compound; system; functional; remark; out-of-plane polar cation-anion offset in cation plane 2 [Å]; out-of-plane polar cation-anion offset in cation plane 3 [Å]; out-of-plane polar cation-anion offset in cation plane 4 [Å]; out-of-plane polar cation-anion offset in cation plane 5 [Å]; out-of-plane polar cation-anion offset in cation plane 6 [Å]; out-of-plane polar cation-anion offset in cation plane 7 [Å]
orthorhombic (Pca2_1) HfO2(001) ferroelectric capacitor with Ti-terminated TiN(111) electrodes at zero bias; 10 cation layers thick, rock-salt TiN strained to match the film, abrupt interfaces, single domain, polarization referenced to cubic fluorite, layers numbered from the interface the polarization points away from; r²SCAN+rVV10; not checked against measurements; 0.28; 0.29; 0.29; 0.29; 0.29; 0.29